Calculated properties

face-centered cubic Au | PET-OMAD-S (machine-learned potential) | bulk elastic modulus 161 GPa; vs experiment: bulk modulus 166 GPa (298 K)
Ti2CO2 in I4/mmm | rVV10 | DOS near E_F (about ±0.2 eV) 0.143 states/eV per atom
ScInAl₄N₆ in Cm, +1.5% biaxial strain in the (010) plane | PET-MAD-S 1.6 (machine-learned potential) | strain energy 5.285 meV atom⁻¹ | average of the two in-plane principal stresses (tension taken as positive) 4.842 GPa
La₂CoFeO₆ in P4/mmm | PBE | DOS near E_F (about ±0.2 eV) 0.522 states/eV per atom | spin polarization around the Fermi energy -64.55 % | maximum local spin moment 2.720 μB
TaNbSe₈ in P422, -2.25% biaxial strain in the (001) plane | PET-OMAD-S (machine-learned potential) | volume per atom 21.1 Å³/atom
Pb₂ZrTiO₆ in P4mm | PBE | crystal density 7.560 g/cm^3 | mean nearest-neighbor separation 2.047 Å | cell parameter a 5.672 Å | lattice parameter c 4.434 Å | closest interatomic contact involving lead 2.534 Å
BaAs₂ in P6/mmm | LDA | DOS near E_F (about ±0.2 eV) 0.519 states/eV per atom
CaHfTa₂O₈ in P2, -2.4% uniaxial strain along [001], other dimensions held | optB88-vdW | electron effective mass m* 1.25 m₀
Rb₂SnF₆ in P3̄m1 | SevenNet-0 (machine-learned potential) | formation energy from the elements -2.73 eV per atom
WTe₃O₁₂ in Pmm2 | rVV10 (remark: without LO-TO splitting) | highest-frequency Γ mode without LO–TO splitting 948 cm-1
inverse spinel Cd₂SnO₄ in Imma | r2SCAN | shear modulus (VRH average) 41.43 GPa | Young's modulus E in the Hill approximation 112.9 GPa | total-energy difference E − E_Pbam 29.12 meV atom⁻¹ | polycrystalline Poisson's ratio ν (Hill average) 0.363 | polycrystalline P-wave velocity 5.294 km s⁻¹
bcc Fe in Im-3m | SevenNet-l3i5 (machine-learned potential) | polycrystalline P-wave velocity 4.703 km s⁻¹ | polycrystalline transverse sound velocity 2.649 km s⁻¹ | Θ_D (elastic) 388.9 K; vs experiment: longitudinal speed of sound 5800 m/s (bcc), transverse speed of sound 3230 m/s (from measured elastic properties), Debye temperature 453 K (calorimetric, fit to whole heat capacity curve)
YAH (YAlO₃) | optB88-vdW | total-energy difference E − E_Pm3̄m -19.54 meV atom⁻¹
Ge₂SSe in Pmn2₁, +1.6% biaxial strain in the (010) plane | rev-vdW-DF2 | maximum first-shell Se–neighbour separation r_max 2.597 Å | relative change in the (010) interplanar spacing -0.697 %
Ca2TiSnO6 in P4/mmm | PBE0 | calculated direct gap E_g,dir 4.725 eV
ScCuTe₂ in P3m1 | PBE | lowest optical phonon frequency at Γ (imaginary shown as negative) 66.72 cm-1
NbFeSb in F4̄3m | LDA (remark: without LO-TO splitting) | highest-frequency Γ mode without LO–TO splitting 276 cm-1
V₂CO in R3̄m | r2SCAN (remark: doubtful: it includes the strain energy of another functional's geometry) | formation energy from the elements -1.35 eV per atom
Ge₄SSeTe₂ in Pm, -1.6% biaxial strain in the (001) plane | r²SCAN+rVV10 | volume per atom 24.8 Å³/atom
InScN₂ in P3m1, at 6 GPa | RPBE | calculated direct gap E_g,dir 1.496 eV
Cs₄K₂Ni₂O₅ in C2/m | PBE+U | formation energy from the elements -1.25 eV per atom
Li₂CuS₂ in P4̄m2, P-4m2 order with 67% unlike pairs | vdW-DF2 | DOS near E_F (about ±0.4 eV) 0.574 states/eV per atom
Hf2ZrTiO8 in P-42m, -1.2% biaxial strain in the (001) plane | r2SCAN | volume per atom 10.6 Å³/atom
Ta₂Nb₂As₄SbP₃ in Cm | PBEsol | shortest Sb–X distance (X in the first shell) 2.515 Å | maximum first-shell Sb–neighbour separation r_max 2.827 Å